DFT results

We ran r2SCAN ΔSCF on r2SCAN+rVV10 geometries on a Si atom (in C2H6ClSi; bonded to 2 C and Cl, and to O of the surface) of the adsorbed product of the step O-H* + SiMe3Cl → O-SiMe2Cl* + CH4 on amorphous SiO2 surface with OH at an areal density of 4.1 nm⁻² (coverage 0.69 per nm²) (remark: not checked against measurements; one small patch, and a learned potential made the glass; the surface is metastable, as it has a lower form; the product may have lower forms) and found that its core-level Si 2p3/2 binding-energy shift (relative to Si bonded to 3 C and Cl in gaseous SiMe3Cl) is 0.92 eV, its initial-state part of the Si 2p3/2 shift (relative to Si bonded to 3 C and Cl in gaseous SiMe3Cl) is 1.40 eV and its final-state (screening) part of the Si 2p3/2 shift (relative to Si bonded to 3 C and Cl in gaseous SiMe3Cl) is -0.48 eV.
We ran PBEsol ΔSCF on r2SCAN+rVV10 geometries on a Si atom (in ClSi; bonded to Cl, and to 3 Ru of the surface) of reacted SiCl2 (split into ClSi (on Ru) and Cl (on Ru)) on clean Ru(0001) (coverage 0.99 per nm²) (remark: not checked against measurements; other products may be lower) and found that its core-level Si 2p3/2 binding-energy shift (relative to Si bonded to 2 Cl in gaseous SiCl2, after adding the adsorbate-free surface's work function) is -4.54 eV.